Calculated properties

## initially bare bixbyite Y2O3(111), after adsorbing 4.6 HF per nm², 1.94 nm² cell
r²SCAN+rVV10 results
remark: a rebuilt layer, which a real surface needn't reach; from a provisional projection
mean F-Y ICOHP for added fluorine bonded to 3 Y: -2.36 eV
ICOBI_avg (F–Y) for added F with 3 F–Y bonds: 0.24